Calculated properties

| Formula | Symmetry | Functional | Elastic constant C33 [GPa] | Elastic constant C44 [GPa] | Poisson's ratio (Hill average) |
|---|---|---|---|---|---|
| GaSnTe | R-3m | LDA | 49.44 | 13.01 | 0.296 |